DFT results

Within RPA@r2SCAN, NiRhAl2 (P4/mmm) is found to have an energy of formation of -0.82 eV/atom.
Within PET-OMAD-S (machine-learned potential), Ag4Au2In (Cm) is found to have an energy of formation of -0.08 eV/atom.